Simulation summary

At the PBEsol level, substitutional Zn on the Cu site at the 1/2⟨110⟩ 60° dislocation in Cu (space group Fm3̄m, No. 225) (dislocation with b = 1/2⟨110⟩ lying along ⟨110⟩ in the (111) slip plane, defect–image distance 7.6 Å along the line) shows a nearest-neighbor distance of Zn in the bulk of 2.53 Å and a q_Löwdin(Zn), bulk of 0.79 e.

According to r2SCAN, zinc interstitial in amorphous Si₃N₄ (charge state 0, averaged over the lowest-energy site in each cell) (remark: this method missed its lab check; a learned potential made the glass; the guest binds to a flaw of the glass in some cells) has a shortest Zn–X distance (X = any atom) of 1.95 Å.

According to PBEsol, substitutional Zn on the Mo site at the 1/2⟨111⟩ screw dislocation in Mo (space group Im3̄m, No. 229) (b = 1/2⟨111⟩, line direction ⟨111⟩, defect spacing of 8.1 Å along the line) has a nearest-neighbor distance of Zn in the bulk of 2.74 Å and a q_Löwdin(Zn), bulk of 1.06 e.

At the PBEsol level, Al-site Zn impurity at the edge dislocation (b = 1/2⟨110⟩) in Al (space group Fm3̄m, No. 225) (dislocation with b = 1/2⟨110⟩ lying along ⟨112⟩ in the (111) slip plane, defect–image distance 9.8 Å along the line) shows a nearest-neighbor distance of Zn in the bulk of 2.83 Å and a q_Löwdin(Zn), bulk of 1.23 e.

According to PBEsol, Zn substituting for Ru at the basal ⟨a⟩ edge dislocation in Ru (space group P6₃/mmc, No. 194) (b = 1/3⟨11-20⟩, line direction ⟨1-100⟩, slip plane (0001), one defect per 9.3 Å of dislocation line) has a shortest interatomic distance to Zn at the core of 2.53 Å, a Loewdin partial charge of the zinc atom at the dislocation core of 0.98 e, a distance of the lowest-energy site from the dislocation core centre of 2.1 Å and an excess Voronoi cell volume at its preferred segregation site in the solute-free core of 11.2 %.

At the r2SCAN level, an added zinc atom in amorphous SiOₓ at x = 1.75 (charge state +1, averaged over the lowest-energy site in each cell) (remark: this method missed its lab check; the glass is a bond-switching model) shows a shortest Zn–X distance (X = any atom) of 2.15 Å.

According to r2SCAN, zinc interstitial in hydrogenated SiCN glass, 21 at.% hydrogen (charge state 0, averaged over the lowest-energy site in each cell) (remark: this method missed its lab check; the glass is a bond-switching model; the guest binds to a flaw of the glass in some cells) has a shortest Zn–X distance (X = any atom) of 1.85 Å.

According to r2SCAN, interstitial zinc atom at a pure-edge Lomer dislocation in Si (space group Fd3̄m, No. 227) (Burgers vector 1/2⟨110⟩, line along ⟨110⟩, glide plane (001), core structure: 5/7 ring, one defect per 15.4 Å of line) (remark: the crystal between the cell's cores is strongly sheared) has a nearest-neighbor distance of Zn at the dislocation core, charge state 0 of 2.69 Å, a Loewdin partial charge of the zinc atom at the dislocation core, for overall defect charge 0 of 0.91 e, a separation between the most favourable binding site and the centre of the dislocation core in charge state 0 of 1.2 Å and a percentage excess in Voronoi volume, in the pristine core, at its preferred site in charge state 0 of 9.2 %.

According to PBEsol, W-site Zn impurity at the edge dislocation (b = 1/2⟨111⟩) in W (space group Im3̄m, No. 229) (dislocation with b = 1/2⟨111⟩ lying along ⟨112⟩ in the (110) slip plane, defect–image distance 7.7 Å along the line) has a shortest interatomic distance to Zn at the core of 2.47 Å, a Loewdin partial charge of the zinc atom at the dislocation core of 1.11 e, a distance of the lowest-energy site from the dislocation core centre of 0.9 Å and an excess Voronoi cell volume at its preferred segregation site in the solute-free core of -2.8 %.